Computed values

We ran transition-state theory on optB88-vdW//r²SCAN+rVV10 on the reaction [C5HF6O2]* + HfCp(NMe2)3 → NMe2* + [C5HF6O2]Hf(C5H5)(NMe2)2* (HfCp(NMe2)3 = (cyclopentadienyl)tris(dimethylamido)hafnium) at a full inhibitor layer of hexafluoroacetylacetone (enol) (bound by Hhfac + OH* → C5HO2F6* + H2O; 2.5 per nm²) on non-crystalline HfO₂ with 6.7 surface OH groups per square nanometer (1.19 nm² cell, gas at 10 Pa) (remark: not checked against measurements; from a constrained structure, not a true saddle; one patch of a glass that a learned potential made; the final products' energy is unknown; with estimated vibrations) and found that its log10 of the net rate per site in s⁻¹, ignoring competing reactions (150 °C) is -47.0, its log10 of the net rate per site in s⁻¹, ignoring competing reactions (250 °C) is -39.4 and its log10 of the net rate per site in s⁻¹, ignoring competing reactions (350 °C) is -34.2. When the reaction HfCl4 → HfCl3* + Cl* at a full inhibitor layer of butanethiol (bound by BuSH → C4H9S* + ½ H2; 5.7 per nm²), less one molecule per cell, on bare (0001) face of ruthenium (1.57 nm² cell, gas at 10 Pa) is calculated with transition-state theory on rev-vdW-DF2//r²SCAN+rVV10 (remark: not checked against measurements; from a constrained structure, not a true saddle; the product can fall back, so it assumes a further step that takes 1 s; the top may be a constrained point on the way into the layer; with estimated vibrations), the log10 of the net rate per site in s⁻¹, ignoring competing reactions (150 °C) is -6.3, the log10 of the net rate per site in s⁻¹, ignoring competing reactions (250 °C) is -6.5 and the log10 of the net rate per site in s⁻¹, ignoring competing reactions (350 °C) is -7.5. We ran transition-state theory on HSE06-D3(BJ)//r²SCAN+rVV10 on the reaction N-H* + HfCp2Cl2 → N-Hf(C5H5)2Cl* + HCl (HfCp2Cl2 = dichlorobis(cyclopentadienyl)hafnium) on AlN(0001) with 75% of the surface Al atoms bearing NH₂ and 25% bearing NH₃ (1.00 nm² cell, gas at 10 Pa) (remark: r2SCAN+rVV10 missed its lab check on sticking probabilities; a higher saddle may lie on the way; an upper limit; crowded by its periodic images; the polar slab has an unscreened field) and found that its log10 of the net rate per site in s⁻¹, ignoring competing reactions (150 °C) is -13.1, its log10 of the net rate per site in s⁻¹, ignoring competing reactions (250 °C) is -10.7, its log10 of the net rate per site in s⁻¹, ignoring competing reactions (350 °C) is -9.1 and its log10 of the net rate per site in s⁻¹, ignoring competing reactions (450 °C) is -8.0. When the reaction O-H* + RuO4 → O-RuO3(OH)* on dried a-SiO₂ with strained, exposed Si sites and 1.4 free OH/nm² (1.45 nm² cell, gas at 10 Pa) is calculated with transition-state theory on optB88-vdW//r²SCAN+rVV10 (remark: r2SCAN+rVV10 missed its lab check on sticking probabilities; one patch of a glass that a learned potential made; the product can fall back, so it assumes a further step that takes 1 s; the slab has a lower form; with estimated vibrations), the log10 of the net rate per site in s⁻¹, ignoring competing reactions (150 °C) is -18.3, the log10 of the net rate per site in s⁻¹, ignoring competing reactions (250 °C) is -17.3, the log10 of the net rate per site in s⁻¹, ignoring competing reactions (350 °C) is -16.6 and the log10 of the net rate per site in s⁻¹, ignoring competing reactions (450 °C) is -16.1.